[r²SCAN] Zr3HfN (Cm, No. 8): reflectance (450 nm) = 54 %, reflectance (550 nm) = 55 %, reflectance (633 nm) = 55 %, reflectance (650 nm) = 56 %
[r²SCAN] Cr3VHf2 (R-3m, No. 166): reflectance (450 nm) = 58 %, reflectance (550 nm) = 61 %, reflectance (633 nm) = 64 %, reflectance (650 nm) = 64 %
[r²SCAN] In2Y5Si2 (Cmce, No. 64): reflectance (450 nm) = 43 %, reflectance (550 nm) = 47 %, reflectance (633 nm) = 50 %, reflectance (650 nm) = 50 %
[r²SCAN] Au2P3 (C2/m, No. 12): reflectance (450 nm) = 45 %, reflectance (550 nm) = 45 %, reflectance (633 nm) = 44 %, reflectance (650 nm) = 44 %
[r²SCAN] Cu2Y2Si3 (Cmcm, No. 63): reflectance (450 nm) = 51 %, reflectance (550 nm) = 51 %, reflectance (633 nm) = 49 %, reflectance (650 nm) = 50 %
[r²SCAN] NbPt9In2 (P4/mmm): reflectance (450 nm) = 61 %, reflectance (550 nm) = 65 %, reflectance (633 nm) = 63 %, reflectance (650 nm) = 62 %
[r²SCAN] Al4GaMo (Cmc21, No. 36): reflectance (450 nm) = 59 %, reflectance (550 nm) = 54 %, reflectance (633 nm) = 55 %, reflectance (650 nm) = 56 %
[r²SCAN] Ti2PtGa (P4/mmm): reflectance (450 nm) = 45 %, reflectance (550 nm) = 52 %, reflectance (633 nm) = 54 %, reflectance (650 nm) = 55 %
[r²SCAN] GaRhRuHf (F-43m, No. 216): reflectance (450 nm) = 40 %, reflectance (550 nm) = 49 %, reflectance (633 nm) = 51 %, reflectance (650 nm) = 51 %
[r2SCAN+rVV10] Sr6Ge2ON (Fm-3m, No. 225): reflectance (450 nm) = 32 %, reflectance (550 nm) = 29 %, reflectance (633 nm) = 24 %, reflectance (650 nm) = 23 %
[r²SCAN] InMoRh2 (P4/mmm, No. 123): reflectance (450 nm) = 54 %, reflectance (550 nm) = 61 %, reflectance (633 nm) = 62 %, reflectance (650 nm) = 62 %
[r²SCAN] Zn2Ag3Ba2 (C2/m, No. 12): reflectance (450 nm) = 59 %, reflectance (550 nm) = 59 %, reflectance (633 nm) = 60 %, reflectance (650 nm) = 61 %
[r²SCAN] Al3ZnCa (I-4m2, No. 119): reflectance (450 nm) = 67 %, reflectance (550 nm) = 57 %, reflectance (633 nm) = 58 %, reflectance (650 nm) = 57 %
[r2SCAN+rVV10] MoTa2S6 (C2/m, No. 12): reflectance (450 nm) = 40 %, reflectance (550 nm) = 41 %, reflectance (633 nm) = 35 %, reflectance (650 nm) = 34 %
[r²SCAN] Ir3Nb2Mg2 (R-3m, No. 166): reflectance (450 nm) = 49 %, reflectance (550 nm) = 48 %, reflectance (633 nm) = 51 %, reflectance (650 nm) = 51 %
[r²SCAN] AgCu3Ca2Sb4 (P-4m2, No. 115): reflectance (450 nm) = 48 %, reflectance (550 nm) = 43 %, reflectance (633 nm) = 38 %, reflectance (650 nm) = 36 %
[r²SCAN] CaGaAl (P4/nmm): reflectance (450 nm) = 63 %, reflectance (550 nm) = 59 %, reflectance (633 nm) = 57 %, reflectance (650 nm) = 57 %
[r²SCAN] Pb5Ba3 (Cmcm, No. 63): reflectance (450 nm) = 53 %, reflectance (550 nm) = 55 %, reflectance (633 nm) = 55 %, reflectance (650 nm) = 55 %
[r2SCAN+rVV10] YBa2S3 (P-3m1, No. 164): reflectance (450 nm) = 11 %, reflectance (550 nm) = 5 %, reflectance (633 nm) = 2 %, reflectance (650 nm) = 2 %
[r²SCAN] Sr2Zn3GaSn4 (P-4m2): reflectance (450 nm) = 58 %, reflectance (550 nm) = 57 %, reflectance (633 nm) = 56 %, reflectance (650 nm) = 56 %
[r²SCAN] Ba2Au4Ge5 (Fmmm): reflectance (450 nm) = 49 %, reflectance (550 nm) = 56 %, reflectance (633 nm) = 63 %, reflectance (650 nm) = 64 %
[r²SCAN] Ba6Sr2RhAu (Fm-3m): reflectance (450 nm) = 44 %, reflectance (550 nm) = 48 %, reflectance (633 nm) = 56 %, reflectance (650 nm) = 57 %
[r²SCAN] Al12Ag7Ca2 (P-6, No. 174): reflectance (450 nm) = 70 %, reflectance (550 nm) = 68 %, reflectance (633 nm) = 65 %, reflectance (650 nm) = 65 %
[r²SCAN] AgPt6Pd (Amm2, No. 38): reflectance (450 nm) = 64 %, reflectance (550 nm) = 68 %, reflectance (633 nm) = 73 %, reflectance (650 nm) = 74 %
[r2SCAN+rVV10] Bi4AgLa2 (P-4m2, No. 115): reflectance (450 nm) = 44 %, reflectance (550 nm) = 42 %, reflectance (633 nm) = 42 %, reflectance (650 nm) = 41 %
[r²SCAN] TaTiC2 (R-3m, No. 166): reflectance (450 nm) = 38 %, reflectance (550 nm) = 31 %, reflectance (633 nm) = 30 %, reflectance (650 nm) = 31 %
[r²SCAN] In3Pt (Cmcm, No. 63): reflectance (450 nm) = 71 %, reflectance (550 nm) = 68 %, reflectance (633 nm) = 71 %, reflectance (650 nm) = 72 %
[r²SCAN] Al2Ca2SrGe2 (Immm, No. 71): reflectance (450 nm) = 43 %, reflectance (550 nm) = 42 %, reflectance (633 nm) = 43 %, reflectance (650 nm) = 44 %
[r²SCAN] Ga2Pd3Y (P63/mmc, No. 194): reflectance (450 nm) = 38 %, reflectance (550 nm) = 41 %, reflectance (633 nm) = 55 %, reflectance (650 nm) = 58 %
[r²SCAN] kappa-Re4Zr9B: reflectance (450 nm) = 55 %, reflectance (550 nm) = 56 %, reflectance (633 nm) = 55 %, reflectance (650 nm) = 55 %
[r²SCAN] TiSc5N6 (C2/m, No. 12): reflectance (450 nm) = 29 %, reflectance (550 nm) = 27 %, reflectance (633 nm) = 18 %, reflectance (650 nm) = 17 %
[r²SCAN] RuTiZr (Cmcm, No. 63): reflectance (450 nm) = 55 %, reflectance (550 nm) = 55 %, reflectance (633 nm) = 58 %, reflectance (650 nm) = 59 %